Calculated properties

CaOs₂Ge₂ (I4/mmm, No. 139)
functional: DFT-r2SCAN
magnetization M: 0.00 μ_B/atom